DFT results

Calculations on the reaction Rh(cod)(Cp)* → Rh(cod)* + (Cp)* on Rh(211) precovered with 7.9 O per nm² (1.78 nm² cell, cod: 1,5-cyclooctadiene) with rev-vdW-DF2 (remark: the layer rearranges into a higher form than its reference, and a lower one may exist) yield a stretched Rh-C bond length in the TS geometry (bond breaking) of 2.50 angstrom, an absolute value of the transition-state imaginary frequency, frozen slab of 103 cm^-1, a net Bader charge on the adsorbate in the activated complex of 0.30 e and a zero-point energy contribution to the forward activation barrier of -0.04 eV.